Computed values

According to r2SCAN meta-GGA, the (312) Hf4NiAs surface (I422, tetragonal) (spin-unpolarized) has a surface energy σ of 2.01 J/m^2.